* silicon (100) (clean p(2×2) asymmetric-dimer starting surface, HBr uptake 0.8 nm⁻²), recoil ejection of Br from the surface, kick along the outward normal to the Br atom, which has 1 Br-Si bond to the surface and is outermost, 1.18 nm² cell at 0 K: RPBE on r²SCAN geometries (remark: the same calculation in r2SCAN missed its lab check on differences between elements' cohesive energies) unrelaxed removal energy of neutral Br (all atoms fixed) 3.31 eV
* β-Si3N4(0001) with 6.0 Cl and 6.0 NH per nm², recoil ejection of H from the surface, kick along the outward normal to the H atom, which has 1 H-N bond to the surface and lies 1.01 Å below the highest atom, 1.50 nm² cell at 0 K: r²SCAN+rVV10 on r²SCAN geometries (remark: not checked against measurements) unrelaxed removal energy of neutral H (all atoms fixed) 5.03 eV